First-principles data

r2SCAN gives Sr2Pd5In3 [Ibam, no. 72] a mean Sr Bader volume of 19.5 Å^3, a mean Pd Bader volume of 24.1 Å^3 and a mean In Bader volume of 21.3 Å^3. r2SCAN predicts that Na2UW2O10 [P-1, no. 2] has a mean Na Bader volume of 8.8 Å^3, a mean U Bader volume of 14.2 Å^3, a mean W Bader volume of 9.1 Å^3 and a mean O Bader volume of 15.4 Å^3. r2SCAN predicts that Zn2NCl [Pna21, no. 33] has a mean Zn Bader volume of 13.0 Å^3, a mean N Bader volume of 14.3 Å^3 and a mean Cl Bader volume of 27.0 Å^3. r2SCAN predicts that CaCO3 [Pnma, no. 62] has a mean Ca Bader volume of 12.0 Å^3, a mean C Bader volume of 3.1 Å^3 and a mean O Bader volume of 15.7 Å^3. r2SCAN+rVV10 predicts that Cs5AuBi2 [R-3m, no. 166] has a mean Cs Bader volume of 41.8 Å^3, a mean Au Bader volume of 38.6 Å^3 and a mean Bi Bader volume of 60.2 Å^3. r2SCAN gives La3Zn2Ge4 [C2/m, no. 12] a mean La Bader volume of 23.3 Å^3, a mean Zn Bader volume of 16.7 Å^3 and a mean Ge Bader volume of 25.6 Å^3. r2SCAN gives Y2Mg2Ge3 [C2/m, no. 12] a mean Y Bader volume of 17.1 Å^3, a mean Mg Bader volume of 6.9 Å^3 and a mean Ge Bader volume of 37.6 Å^3. r2SCAN predicts that Li2GeF6 [P321, no. 150] has a mean Li Bader volume of 3.0 Å^3, a mean Ge Bader volume of 5.4 Å^3 and a mean F Bader volume of 13.5 Å^3.